We ran r²SCAN+rVV10 on SiMe2(NMe2)2 adsorbed on bare NiAl(110) (coverage 1.08 per nm², intact) (remark: this method missed its lab check) and found that its E_ad (negative values indicate attraction to the surface) is -1.13 eV. We ran DD-RSH-CAM on a W interstitial (W_i) in Y3Al5O12 garnet (remark: a lower state may be missing; spin-orbit coupling matters here, and is left out; less sure for a partly filled d or f shell; the host's gap may be too wide; this method missed its lab check) and found that its (+5/+4) level relative to the valence band maximum is 3.16 eV, its (+5/+4) level's depth below the conduction band minimum is 4.93 eV, its (+4/+3) level relative to the valence band maximum is 4.29 eV, its (+4/+3) level's depth below the conduction band minimum is 3.80 eV, its (+3/+2) level relative to the valence band maximum is 5.68 eV and its (+3/+2) level's depth below the conduction band minimum is 2.41 eV. We ran r²SCAN ΔSCF on r²SCAN+rVV10 geometries on a C atom (bonded to 3 H and N; one of 4 alike) of intact adsorbed Zr(NEtMe)4 on uncovered (111) face of CoSi2 with a terminal silicon–cobalt–silicon trilayer (adsorption density 0.91 nm⁻²) (remark: its lab check passed, but had no case like this) and found that its binding energy of the C 1s photoemission line (zero at the Fermi level, calibrated using one measured line) is 285.38 eV. When La,Sc-codoped polar orthorhombic (Pca2_1) HfO2 with La on 3.12% and Sc on 3.12% of the cation sites and compensating vacancies on 1.56% of the O sites (zero stress, one Hf30LaScO63 SQS supercell, coherent switching path through the t-phase) is calculated with r2SCAN (remark: the same calculation in r2SCAN+rVV10 missed its lab check; the tetragonal structure is distorted; real films switch at far lower fields), the intrinsic switching field from the maximum slope of the energy path, forward is 17.9 MV/cm and the ideal coercive field from the steepest point of the switching energy profile, backward is 13.7 MV/cm. We ran RPBE on an ordered alloy with lead at a site fraction x = 1/16 on the germanium sublattice of Ge [Fd-3m, #227] (cell formula Ge15Pb, SG F-43m, charge 0, tensile axis [111], other σ_ij = 0) and found that its true tensile stress at 1% strain is 0.87 GPa, its true tensile stress at 2.5% strain is 2.30 GPa, its true tensile stress at 5% strain is 4.50 GPa, its true tensile stress at 7.5% strain is 6.42 GPa, its true tensile stress at 10% strain is 7.81 GPa and its true tensile stress at 12.5% strain is 8.69 GPa. When the reaction C2H5* → C2H4* + H* on Rh(211) is calculated with optB88-vdW//rev-vdW-DF2 (remark: the same calculation in rev-vdW-DF2 missed its lab check), the reaction barrier measured from the adsorbed reactant is 0.25 eV. When the reaction CHCCH* + O* → CHCC* + OH* on Mo(111) is calculated with rev-vdW-DF2 (remark: not checked against measurements), the energy of reaction with all species adsorbed separately is 0.37 eV. When C on Si's site next to interstitial Na in alpha-quartz SiO2 [P3221] (charge +1, C1 symmetry) is calculated with RPBE at r²SCAN's lattice, the ⟨d(C–O)⟩ over 3 O neighbors of the defect C is 1.395 Å.